- 8-layer stack of BN in Ab Bc Ca Ab Bc Ca Ab Bc stacking, atomic planes listed from the bottom, A/B/C for anions and a/b/c for cations: optB86b-vdW (remark: not checked against measurements) interlayer spacing between layers 7 and 8 from the bottom (nearest atomic planes) 3.258 Å